BEEF-vdW on rescaled rev-vdW-DF2 geometries gives migration of atomic nitrogen out toward the stepped (10-15) face of ruthenium (weakest-bound N_ads of 5 per cell (4.9 atoms nm⁻²), starting 2.15–4.3 Å below the surface and ending in the first 2.15 Å below it, both at minimum-energy sites, coadsorbates staying on the surface) (remark: not checked against measurements; not the effective barrier, as the route passes a lower minimum that would trap the atom) an E<sub>TS</sub> − E<sub>IS</sub> without zero-point energy of 0.99 eV.
r2SCAN+rVV10 on rescaled rev-vdW-DF2 geometries predicts that inward F transport at the C54-TiSi<sub>2</sub>(131) surface terminated by both Si and Ti (axes a < b < c, the most weakly bound atom of an adsorbed layer of 5.4 F atoms/nm² (4 per cell), with the others left on the surface, from its most stable site up to 2.15 Å deep to that 2.15 to 4.3 Å deep) (remark: not checked against measurements; the saddle leads to a state with a displaced host atom; not the effective barrier, as the route passes a lower minimum that would trap the atom) has an E<sub>TS</sub> − E<sub>IS</sub> without zero-point energy of 1.98 eV.
RPBE on rescaled rev-vdW-DF2 geometries predicts that inward diffusion of Cl at the Co/Si-terminated CoSi2(110) surface (1.2 Cl atoms/nm², from its most stable site up to 2.15 Å deep to that 2.15 to 4.3 Å deep) (remark: not checked against measurements; metastable, as a structure with a displaced host atom lies over 1 eV lower; a lower route may have been missed; the saddle leads to a state with a displaced host atom; not the effective barrier, as the route passes a lower minimum that would trap the atom) has an E<sub>TS</sub> − E<sub>IS</sub> without zero-point energy of -0.01 eV.
rev-vdW-DF2 predicts that indiffusion of atomic hydrogen at the nickel/silicon-terminated NiSi(111) surface (lattice parameters ordered b < a < c, most weakly bound atom from the H adlayer of 10.4 atoms nm⁻² (8 per cell), remaining adatoms untouched on the surface, moving from its lowest-energy site at 0–2.15 Å depth to its lowest-energy site at 2.15–4.3 Å depth) (remark: not checked against measurements; not the effective barrier, as the route passes a lower minimum that would trap the atom) has an E<sub>TS</sub> − E<sub>IS</sub> without zero-point energy of 0.74 eV.
RPBE on rescaled rev-vdW-DF2 geometries predicts that O out-diffusion at the N-terminated ε-TaN(10-11) surface (8 O adatoms per cell (9.5 nm⁻²), the most weakly bound one resurfacing from its preferred site at most 2.15 Å deep to its preferred surface site while the rest remain adsorbed) (remark: not checked against measurements; the layer reconstructs the surface, and other reconstructions may be lower; a whole plane shifted sideways, so it may depend on the slab's size; the highest saddle may be that of a move along the surface; the saddle leads to a state with a displaced host atom; not the effective barrier, as the route passes a lower minimum that would trap the atom) has an E<sub>TS</sub> − E<sub>IS</sub> without zero-point energy of 1.53 eV.
r2SCAN+rVV10 on rescaled rev-vdW-DF2 geometries gives out-diffusion of F at the hexagonal MoSi<sub>2</sub>(10-11) surface terminated by Si (7 F adatoms per cell (9.8 nm⁻²), the most weakly bound one resurfacing from its preferred site at most 2.15 Å deep to its preferred surface site while the rest remain adsorbed) (remark: not checked against measurements; a whole plane shifted sideways, so it may depend on the slab's size; the saddle leads to a state with another adatom moved; not the effective barrier, as the route passes a lower minimum that would trap the atom) an E<sub>TS</sub> − E<sub>IS</sub> without zero-point energy of 0.01 eV.
rev-vdW-DF2 predicts that F migration at Cu(111) (toward the bulk) (fluorine at 2.0 atoms per nm², moving from its lowest energy minimum at depths up to 2.15 Å to its lowest at depths of 2.15 to 4.3 Å) (remark: not checked against measurements; the saddle leads to a state with a displaced host atom; not the effective barrier, as the route passes a lower minimum that would trap the atom) has an E<sub>TS</sub> − E<sub>IS</sub> without zero-point energy of 0.51 eV.
BEEF-vdW on rescaled rev-vdW-DF2 geometries gives indiffusion of atomic oxygen at the silicon/titanium-terminated TiSi(210) surface (axes b < c < a, the most weakly bound atom of an adsorbed layer of 5.1 O atoms/nm² (5 per cell), with the others left on the surface, from its most stable site up to 2.15 Å deep to that 2.15 to 4.3 Å deep) (remark: not checked against measurements; not the effective barrier, as the route passes a lower minimum that would trap the atom) an E<sub>TS</sub> − E<sub>IS</sub> without zero-point energy of 1.37 eV.
rev-vdW-DF2 predicts that inward diffusion of O at the Si-terminated ZrSi2(021) surface (axes c < a < b, 1.6 O atoms/nm², from its most stable site up to 2.58 Å deep to that 2.58 to 5.16 Å deep) (remark: not checked against measurements; not the effective barrier, as the route passes a lower minimum that would trap the atom) has an E<sub>TS</sub> − E<sub>IS</sub> without zero-point energy of 1.10 eV.
r2SCAN+rVV10 on rescaled rev-vdW-DF2 geometries predicts that outward diffusion of O at the Al-terminated θ-CuAl2(001) surface (the most weakly bound atom of an adsorbed layer of 5.5 O atoms/nm² (4 per cell), with the others left on the surface, from its most stable site 2.15 to 5 Å deep to that up to 2.15 Å deep) (remark: not checked against measurements; not the effective barrier, as the route passes a lower minimum that would trap the atom) has an E<sub>TS</sub> − E<sub>IS</sub> without zero-point energy of 1.40 eV.
BEEF-vdW on rescaled rev-vdW-DF2 geometries predicts that migration of atomic hydrogen out toward the stepped (211) face of iridium (weakest-bound H_ads of 11 per cell (15.1 atoms nm⁻²), starting 2.15–4.3 Å below the surface and ending in the first 2.15 Å below it, both at minimum-energy sites, coadsorbates staying on the surface) (remark: not checked against measurements; not the effective barrier, as the route passes a lower minimum that would trap the atom) has an E<sub>TS</sub> − E<sub>IS</sub> without zero-point energy of 0.20 eV.
BEEF-vdW on rescaled rev-vdW-DF2 geometries predicts that inward diffusion of O at the Co/Si-terminated CoSi(100) surface (the most weakly bound atom of an adsorbed layer of 10.3 O atoms/nm² (8 per cell), with the others left on the surface, from its most stable site up to 2.15 Å deep to that 2.15 to 4.3 Å deep) (remark: not checked against measurements; not the effective barrier, as the route passes a lower minimum that would trap the atom) has an E<sub>TS</sub> − E<sub>IS</sub> without zero-point energy of 2.47 eV.
RPBE on rescaled rev-vdW-DF2 geometries gives migration of atomic oxygen out toward the stepped (211) face of rhodium (weakest-bound O_ads of 7 per cell (9.9 atoms nm⁻²), starting 2.15–4.3 Å below the surface and ending in the first 2.15 Å below it, both at minimum-energy sites, coadsorbates staying on the surface) (remark: not checked against measurements; a whole plane shifted sideways, so it may depend on the slab's size; a lower route may have been missed; not the effective barrier, as the route passes a lower minimum that would trap the atom) an E<sub>TS</sub> − E<sub>IS</sub> without zero-point energy of 1.57 eV.